Calculated properties

r2SCAN meta-GGA predicts that Sb-121 Mossbauer data on MnSnSb (#69) has a Sb isomer shift relative to InSb of -1.87 mm/s, an eQV_zz(Sb) of 5.36 mm/s, a main component Vzz of the EFG tensor at Sb of -12.2 ×10²¹ V/m² and an EFG asymmetry parameter η at the Sb site of 0.72.
r2SCAN meta-GGA predicts that Rb2KTl3F6 (C2/m) has a Tl 6p PDOS per atom integrated over occupied states of 0.5, a mean energy of the filled thallium 6p states measured from the valence band edge of -2.60 eV, a F 2p PDOS per atom integrated over occupied states of 5.7 and a mean energy of the filled fluorine 2p states measured from the valence band edge of -2.00 eV.